{"compound": "amorphous InGaZnO4", "system": "one He atom, at one cell's lowest site, centred 2.49 Å from the nearest atom of the undisturbed glass, closest contact He to O 2.55 Å", "method": "rev-vdW-DF2 on r²SCAN+rVV10 geometries", "remark": "not checked against measurements; a learned potential made the glass", "solution energy (from the free gas, negative if bound) [eV]": 0.12}
{"compound": "α-quartz silica", "system": "beryllium substituting for silicon (Be_{Si}), net magnetization 0 μB (q = 0), 1 μB (q = -1)", "method": "HISS", "remark": "the spin is unsure; a lower electronic state was found; such values missed their lab check", "vertical emission energy if radiative (electron capture at charge 0) [eV]": 0.67, "vertical photoionization energy (hole release from charge 0) [eV]": 8.30}